Bi3SbBrCl3 (C2/m, monoclinic) by r2SCAN+rVV10 -> E_form -0.7 eV atom⁻¹